First-principles data

Compound; Case; Theory; Remark; O 1s BE (vs. E_vac of the adsorbate-free surface, one-point calibration to experiment) [eV]; Binding energy offset of the oxygen 1s photoemission peak from the substrate's own peak [eV]
a-SiO₂ with OH coverage of 4.1 nm⁻²; "surface O atom (bonded to H and Si, and to Hf of the adsorbate; donating an H bond to O; 0.5 Å below the adsorbate-free surface's top heavy atom) beside intact adsorbed HfF4, 0.69 nm⁻² coverage"; HSE06 ΔSCF on r2SCAN+rVV10 geometries; "its lab check passed, but had no case like this; one small patch, and a learned potential made the glass; the surface is metastable, as it has a lower form"; 538.72; 0.55